r2SCAN+rVV10 gives C4H7N2O3PZn (space group No. 19) a mean electron effective mass of 5.10 m_e.